Simulation summary

At the transition-state theory on r2SCAN+rVV10 level, the reaction [C2H4S2]H* + Ru(EtCp)2 → [C2H4S2]Ru(EtCp)* + EtCpH (Ru(EtCp)2 = bis(ethylcyclopentadienyl)ruthenium) at a full inhibitor layer of 1,2-ethanedithiol (bound by ethanedithiol → C2H5S2* + ½ H2; 6.1 per nm²) on bare copper(111) (1.48 nm² slab cell, gas phase at 10 Pa) (remark: not checked against measurements; with estimated vibrations) shows a log₁₀ of the net reaction rate per surface site (s⁻¹) at 150 °C, side reactions ignored of -11.2, a log₁₀ of the net reaction rate per surface site (s⁻¹) at 250 °C, side reactions ignored of -9.2 and a log₁₀ of the net reaction rate per surface site (s⁻¹) at 350 °C, side reactions ignored of -7.7. According to transition-state theory on r2SCAN+rVV10, the reaction [C4H7O2]* + Hf(NMe2)4 → NMe2* + [C4H7O2]Hf(NMe2)3* (Hf(NMe2)4 = tetrakis(dimethylamido)hafnium) at a full inhibitor layer of butanoic acid (bound by nPrCOOH + OH* → C4H7O2* + H2O; 5.0 per nm²) on amorphous HfO2 with 6.7 OH per nm² (1.19 nm² cell, gas at 10 Pa) (remark: not checked against measurements; from a constrained structure, not a true saddle; one patch of a glass that a learned potential made; the final products' energy is unknown; with estimated vibrations) has a log₁₀ of the net reaction rate per surface site (s⁻¹) at 150 °C, side reactions ignored of -38.9, a log₁₀ of the net reaction rate per surface site (s⁻¹) at 250 °C, side reactions ignored of -32.9 and a log₁₀ of the net reaction rate per surface site (s⁻¹) at 350 °C, side reactions ignored of -28.9. At the transition-state theory on HSE06-D3(BJ)//r2SCAN+rVV10 level, the reaction O-H* + Ru(cymene)(chd) → O-Ru(cymene)(chd·H)* (Ru(cymene)(chd) = (1,3-cyclohexadiene)(p-cymene)ruthenium) on model native oxide of Mo: a-MoO3, 4.1 OH nm⁻² (1.46 nm² slab cell, gas phase at 10 Pa) (remark: r2SCAN+rVV10 missed its lab check on sticking probabilities; a lower path may exist; an upper limit; from a constrained structure, not a true saddle; one patch of a glass that a learned potential made; the product can fall back, so it assumes a further step that takes 1 s; with estimated vibrations) shows a log₁₀ of the net reaction rate per surface site (s⁻¹) at 150 °C, side reactions ignored of -7.2, a log₁₀ of the net reaction rate per surface site (s⁻¹) at 250 °C, side reactions ignored of -5.9, a log₁₀ of the net reaction rate per surface site (s⁻¹) at 350 °C, side reactions ignored of -6.5 and a log₁₀ of the net reaction rate per surface site (s⁻¹) at 450 °C, side reactions ignored of -7.7. At the transition-state theory on r2SCAN+rVV10 level, the reaction MoOCl4 → MoOCl4 (which only trades Cl with the surface, and is left with no bond to it) on Si(100)-(2×1), with one Cl on each dimer atom (1.18 nm² cell, gas at 10 Pa) (remark: this method missed its lab check on sticking probabilities; a product has no bond to the surface, and might desorb; the product can fall back, so it assumes a further step that takes 1 s; the saddle covers only part of the step) shows a log₁₀ of the net reaction rate per surface site (s⁻¹) at 150 °C, side reactions ignored of -10.0, a log₁₀ of the net reaction rate per surface site (s⁻¹) at 250 °C, side reactions ignored of -10.5, a log₁₀ of the net reaction rate per surface site (s⁻¹) at 350 °C, side reactions ignored of -10.8 and a log₁₀ of the net reaction rate per surface site (s⁻¹) at 450 °C, side reactions ignored of -11.0. According to transition-state theory on rev-vdW-DF2//r2SCAN+rVV10, the reaction MoO2(acac)2 → C10H13MoO6* + H* (by C-H scission, on the surface's metal atoms; MoO2(acac)2 = bis(acetylacetonato)dioxomolybdenum) at a full inhibitor layer of aniline (bound by aniline → C6H6N* + ½ H2; 4.5 per nm²), less one molecule per cell, on clean TiN(100) surface (1.78 nm² slab cell, gas phase at 10 Pa) (remark: not checked against measurements; assumes that the H is carried off; from a constrained structure, not a true saddle; its electronic state is in doubt; other bonds change too; with estimated vibrations) has a log₁₀ of the net reaction rate per surface site (s⁻¹) at 150 °C, side reactions ignored of -8.8, a log₁₀ of the net reaction rate per surface site (s⁻¹) at 250 °C, side reactions ignored of -8.2 and a log₁₀ of the net reaction rate per surface site (s⁻¹) at 350 °C, side reactions ignored of -7.8. At the transition-state theory on optB88-vdW//r2SCAN+rVV10 level, the reaction Hf(NMe2)4 → C8H23HfN4* + H* (by C-H scission; Hf(NMe2)4 = tetrakis(dimethylamido)hafnium) at a full inhibitor layer of aniline (bound by aniline → C6H6N* + ½ H2; 3.3 per nm²) on bare ruthenium(10-10) (0.92 nm² slab cell, gas phase at 10 Pa) (remark: not checked against measurements; an unconfirmed saddle; assumes that the H is carried off; crowded by its periodic images; its electronic state is in doubt; r2SCAN+rVV10's magnetism here may be an artefact; the inhibitors move aside, over an unknown barrier; with estimated vibrations) shows a log₁₀ of the net reaction rate per surface site (s⁻¹) at 150 °C, side reactions ignored of -14.7, a log₁₀ of the net reaction rate per surface site (s⁻¹) at 250 °C, side reactions ignored of -13.2 and a log₁₀ of the net reaction rate per surface site (s⁻¹) at 350 °C, side reactions ignored of -12.2. At the transition-state theory on optB88-vdW//r2SCAN+rVV10 level, the reaction Mo(CO)6 → Mo(CO)5* + CO* at a full inhibitor layer of 1-octanethiol (bound by OctSH → C8H17S* + ½ H2; 6.1 per nm²) on bare W(110) (1.48 nm² cell, gas at 10 Pa) (remark: not checked against measurements; from a constrained structure, not a true saddle; the final products' energy is unknown; the inhibitors move aside, over an unknown barrier; the top may be a constrained point on the way into the layer; with estimated vibrations) shows a log₁₀ of the net reaction rate per surface site (s⁻¹) at 150 °C, side reactions ignored of -67.7, a log₁₀ of the net reaction rate per surface site (s⁻¹) at 250 °C, side reactions ignored of -55.3 and a log₁₀ of the net reaction rate per surface site (s⁻¹) at 350 °C, side reactions ignored of -46.8. According to transition-state theory on r2SCAN+rVV10, the reaction Ta(NtBu)(NMe2)3 → C10H26N4Ta* + H* (by C-H scission; Ta(NtBu)(NMe2)3 = (tert-butylimido)tris(dimethylamido)tantalum) at a full inhibitor layer of butanethiol (bound by BuSH → C4H9S* + ½ H2; 5.9 per nm²), less one molecule per cell, on bare molybdenum(110) (1.54 nm² slab cell, gas phase at 10 Pa) (remark: not checked against measurements; from a constrained structure, not a true saddle; its electronic state is in doubt; the final products' energy is unknown; with estimated vibrations) has a log₁₀ of the net reaction rate per surface site (s⁻¹) at 150 °C, side reactions ignored of -36.4, a log₁₀ of the net reaction rate per surface site (s⁻¹) at 250 °C, side reactions ignored of -30.7 and a log₁₀ of the net reaction rate per surface site (s⁻¹) at 350 °C, side reactions ignored of -26.7. At the transition-state theory on rev-vdW-DF2//r2SCAN+rVV10 level, the reaction Hf(NMe2)4 → C8H23HfN4* + H* (by C-H scission; Hf(NMe2)4 = tetrakis(dimethylamido)hafnium) at a full inhibitor layer of acetylacetone (enol) (bound by Hacac → C5H7O2* + H*; 2.6 per nm²) on clean (001) surface of C54-type TiSi2 (1.57 nm² slab cell, gas phase at 10 Pa) (remark: not checked against measurements; assumes that the H is carried off; other bonds change too; the slab has a lower form; with estimated vibrations) shows a log₁₀ of the net reaction rate per surface site (s⁻¹) at 150 °C, side reactions ignored of -20.5, a log₁₀ of the net reaction rate per surface site (s⁻¹) at 250 °C, side reactions ignored of -18.0 and a log₁₀ of the net reaction rate per surface site (s⁻¹) at 350 °C, side reactions ignored of -16.3. At the transition-state theory on r2SCAN+rVV10 level, the reaction [C2H3O2]* + Mo(PhEt)2 → [C2H3O2]Mo(PhEt)* + PhEt (Mo(PhEt)2 = bis(ethylbenzene)molybdenum) at a full inhibitor layer of acetic acid (bound by AcOH + OH* → C2H3O2* + H2O; 3.4 per nm²), less one molecule per cell, on a-SiO2 (4.1 OH/nm²) (1.45 nm² slab cell, gas phase at 10 Pa) (remark: not checked against measurements; a structure isn't fully relaxed; from a constrained structure, not a true saddle; one patch of a glass that a learned potential made; the constraint may raise the top; the products lie above the transition state; the separated products may be too high; the slab has a lower form; with estimated vibrations) shows a log₁₀ of the net reaction rate per surface site (s⁻¹) at 150 °C, side reactions ignored of -14.8, a log₁₀ of the net reaction rate per surface site (s⁻¹) at 250 °C, side reactions ignored of -12.1 and a log₁₀ of the net reaction rate per surface site (s⁻¹) at 350 °C, side reactions ignored of -10.4. At the transition-state theory on HSE06-D3(BJ)//r2SCAN+rVV10 level, the reaction Ru(tmm)(CO)3 → Ru(tmm)(CO)2* + CO (Ru(tmm)(CO)3 = tricarbonyl(trimethylenemethane)ruthenium) at a full inhibitor layer of 3-hexyne (bound by hexyne + H* → C6H11*; 2.8 per nm²) on OH-covered wurtzite CoO(0001) (5.7 bridging OH/nm²) as a model for the native oxide on Co (1.40 nm² slab cell, gas phase at 10 Pa) (remark: not checked against measurements; from a constrained structure, not a true saddle; the final products' energy is unknown; with estimated vibrations) shows a log₁₀ of the net reaction rate per surface site (s⁻¹) at 150 °C, side reactions ignored of -50.8, a log₁₀ of the net reaction rate per surface site (s⁻¹) at 250 °C, side reactions ignored of -41.2 and a log₁₀ of the net reaction rate per surface site (s⁻¹) at 350 °C, side reactions ignored of -34.7. According to transition-state theory on optB88-vdW//r2SCAN+rVV10, the reaction CoCp(CO)2 → Co(C5H5)(CO)* + CO* (CoCp(CO)2 = dicarbonyl(cyclopentadienyl)cobalt) at a full inhibitor layer of aniline (bound by aniline → C6H6N* + ½ H2; 2.0 per nm²), less one molecule per cell, on bare cobalt(0001) (1.47 nm² slab cell, gas phase at 10 Pa) (remark: not checked against measurements; from a constrained structure, not a true saddle; with estimated vibrations) has a log₁₀ of the net reaction rate per surface site (s⁻¹) at 150 °C, side reactions ignored of 4.3, a log₁₀ of the net reaction rate per surface site (s⁻¹) at 250 °C, side reactions ignored of 4.2 and a log₁₀ of the net reaction rate per surface site (s⁻¹) at 350 °C, side reactions ignored of 4.2.